Within r²SCAN+rVV10, the band of the antisymmetric Si-O stretch of O bonded to two Si (one mode per cell) at the reacting site before the step O-SiMe3* + ZnEt2 → O-ZnEt* + SiMe3Et (earlier: SiMe3(NMe2) binds at O-H and loses NMe2 as HNMe2) on (101) surface of α-cristobalite SiO2 with 4.9 Q³ silanols/nm² (1.6 nm² per periodic cell) (remark: such values missed their lab check in r2SCAN+rVV10) is found to have a harmonic vibrational wavenumber ν̃ of 1085 cm⁻¹ and a harmonic wavenumber with deuterium substituted for hydrogen of 1085 cm⁻¹.